First-principles data

Measurements on CaZnOS (P63mc) find a band gap of 3.7 eV (hexagonal). HSE gives calcium zinc oxysulfide (space group P6₃mc) a calculated band-gap energy of 4.04 eV.

r2SCAN+rVV10 predicts that P63/mmc Zr(0001) on Im-3m Ta(110) has a work per unit area to separate the interface into two free surfaces of 4.14 J/m^2, a shortest nearest-neighbor distance across the interface of 2.73 Å and a junction contact potential of -0.571 eV.

r2SCAN+rVV10 gives the scheelite CaWO₄ (101)/cubic BAs (110) interface a work per unit area to separate the interface into two free surfaces of 0.558 J/m^2, a shortest nearest-neighbor distance across the interface of 1.53 Å and a dipole-induced potential shift at the interface of -1.69 eV.

r2SCAN+rVV10 with HSE06 band edges predicts that monolayer MoTe2 on Zn(10-10) (remark: this method failed a lab check: a barrier's change between two contacts, against spectra) has a Schottky barrier Φ_n of 0.618 eV and a Schottky barrier Φ_p of 0.758 eV.

r2SCAN+rVV10 predicts that the cubic NbO (100)/hexagonal Ru (101̄0) interface has a work per unit area to separate the interface into two free surfaces of 5.35 J/m^2, a shortest nearest-neighbor distance across the interface of 2.38 Å and a junction contact potential of -1.65 eV.

r2SCAN+rVV10 gives bilayer GeP (remark: this method failed a lab check: normal stiffness) an out-of-plane interlayer stiffness of 29.5 GPa/nm.

r2SCAN+rVV10 with HSE06 band edges gives InSe (0001) [P6₃/mmc] grown on cubic BaTe (100) a VBO (film − the substrate) of -0.824 eV and a CBO (film − the substrate) of -1.75 eV.

r2SCAN+rVV10 predicts that P41212 TeO2(101) on I41/amd ScVO4(110) has a work per unit area to separate the interface into two free surfaces of 0.473 J/m^2, a shortest nearest-neighbor distance across the interface of 2.06 Å and a dipole-induced potential shift at the interface of -0.607 eV.